Compound	Symmetry	Case	Method	Remark	Result	measured
In5P2AsSb2	Imm2	(100) surface, 6.5 Å film	r2SCAN	-	valence band maximum below the vacuum level 5.12 eV	-
intermetallic ScAl₂ (10-10) surface	P6₃/mmc	t_film = 13.8 Å	HISS	-	theoretical band gap 0.00 eV	bulk ScAl2 (C15 (Cu2Mg type), Fd-3m): band gap 0 eV (a metal, no gap)
intermetallic Ti₄Co₃ (0001) surface	P6₃/m	t_film = 4.2 Å	PBEsol	-	DOS within ~0.2 eV of EF 1.014 states/eV per atom	-
NbIrNiZn	I-4m2	-	HSE12	doubtful: the average over energy may be far from the value at the Fermi level itself, and can even change the other way	DOS within ~0.4 eV of EF 0.171 states/eV per atom	-
ordered Ba₀.₅Sr₀.₅	-	(001) surface slab, slab thickness of about 10 Å	PBEsol	-	lattice constant a 6.758 Å; unit cell dimension b 6.758 Å; nearest-neighbor distance averaged over all atoms 4.116 Å; thickness t measured between outermost atomic centres 7.429 Å	-
Al₆PAsSb₄	P1	Sn on the Al site (site 6 of 6), substitution level 1/24	r²SCAN+rVV10	doubtful	ΔE_sub 1.61 eV	-
tantalum molybdenum carbide (TaMoC₂)	P4/mmm	-	PET-MAD-S 1.6 (machine-learned potential)	-	V/N 10.7 Å^3/atom	-
platinum palladium germanide (Pt₂PdGe)	C2/m	-	r²SCAN+D3(BJ)	-	theoretical band gap 0.00 eV	-